Computed values

Task: estimate the r2SCAN+rVV10 result for the (0001) surface of RaAl2O4 (space group P6322) (remark: from the mean of two faces 1.3 eV apart).
Answer: EA (semi-local DFT) 1.52 eV and ionization potential (semilocal DFT) 5.72 eV